{"compound": "ordered Cd0.5Zn0.5S(10-14) slab", "space_group": "R32, no. 155", "method": "r2SCAN+rVV10", "surface energy [J/m2]": 0.36}
{"compound": "NaHg2InS4", "space_group": "I-42m", "system": "(001) surface", "method": "r2SCAN+rVV10", "surface energy [J/m2]": 0.26}
{"compound": "Ta5GaSi3 (tantalum gallium silicide)", "space_group": "Pnma, no. 62", "system": "(1 1 1)-oriented surface", "method": "r2SCAN", "surface energy [J/m2]": 2.12}
{"compound": "Ba2Ti3O8 (barium titanium oxide)", "space_group": "Pmmn, no. 59", "system": "(0 0 1)-oriented surface", "method": "r2SCAN", "surface energy [J/m2]": 1.04}
{"compound": "intermetallic Fe2CoRhPd(0 0 1) slab", "space_group": "I4mm, no. 107", "method": "r2SCAN", "surface energy [J/m2]": 1.69}
{"compound": "intermetallic V6TcRh(1 0 2) slab", "space_group": "I4/mmm, no. 139", "method": "r2SCAN", "surface energy [J/m2]": 3.32}
{"compound": "Ag2PbZnS4 (silver lead zinc sulfide)", "space_group": "I-4, no. 82", "system": "(1 1 4)-oriented surface", "method": "r2SCAN+rVV10", "surface energy [J/m2]": 0.53}
{"compound": "K2Sc6Te9 (potassium scandium telluride)", "space_group": "P63/mcm, no. 193", "system": "(0001)-oriented surface", "method": "r2SCAN+rVV10", "surface energy [J/m2]": 0.34}
{"compound": "Cs2Cu4ScReTe4Se4(0 0 1) slab", "space_group": "C2, no. 5", "method": "r2SCAN", "remark": "may be polar", "surface energy [J/m2]": 0.30}
{"compound": "δ-Pd2Al3(0001) slab", "space_group": "P-3m1, no. 164", "method": "r2SCAN", "surface energy [J/m2]": 1.60}
{"compound": "Ge11RuSi12O48(2 0 -1) slab", "space_group": "C2, no. 5", "method": "r2SCAN", "surface energy [J/m2]": 0.94}
{"compound": "ordered Ge0.5Si0.5(01-12) slab", "space_group": "P-3m1, no. 164", "method": "r2SCAN", "surface energy [J/m2]": 1.30}